Ta₅Cr (Cmmm) was studied in HSE06, where its density of states within about 0.4 eV of the Fermi level equals 0.906 states/eV per atom.
a (001)-oriented Pt₂Ni₅ surface (C2/m) (17.0 Å thick film) was studied in GGA-PBEsol, where its net moment equals 0.59 μB per atom.
Se_S (next to 1 Cu and 1 S) in CsCuS₄ (P2₁2₁2₁) (sublattice concentration 1/32) was studied in GGA-PBEsol, where its calculated widest gap near the Fermi level equals 1.611 eV and its calculated gap between filled and empty levels equals 1.611 eV.
Within r2SCAN+D3(BJ), Pb_Nb (site 3 of 3) in NbSe₂ (P6̄m2) (sublattice concentration 1/12) is found to have a density of states within about 0.4 eV of the Fermi level of 0.668 states/eV per atom.
Within r²SCAN, Au substituting for Zn in SrIrZn2 (P63/mmc) (1 in 16) is found to have a substitution energy of 0.06 eV.
A film with its surfaces parallel to the (010) planes of Sc₃Ta₂NbC₆ (thickness ≈ 14 Å, indexed as {11-20} in the underlying hexagonal cell, Hf substituted for the outermost Sc) was studied in HISS, where its work function equals 3.99 eV.
Within GGA-PBEsol, neutral Pt_In in Hf₆PtIn₂ (P6̄2m) (relative to the pure elements, supercell of 27 atoms) is found to have a defect formation energy of -1.04 eV.
Within WC, neutral Fᵢ in BaLa₂S₄ (Cmcm) (relative to the pure elements, supercell of 28 atoms) (remark: doubtful: it includes the strain energy of another functional's geometry) is found to have a defect formation energy of -2.61 eV.